DFT results

Compound  System  Functional  Remark  Polar cation–anion offset (out of plane, cation plane no. 13) [angstrom]  Polar cation–anion offset (out of plane, cation plane no. 14) [angstrom]  Polar cation–anion offset (out of plane, cation plane no. 15) [angstrom]  Polar cation–anion offset (out of plane, cation plane no. 16) [angstrom]
MFM capacitor at 0 V (ferroelectric: tetragonal P4mm BaTiO3 (001), both electrodes: Fe (001))  16 cation planes thick, ending in TiO2 below and BaO above, bcc Fe strained to fit the film, abrupt single-domain model, polarized away from the top interface, planes counted from the interface that the polarization points away from  r²SCAN+rVV10  not checked against measurements  0.10  0.11  0.10  0.05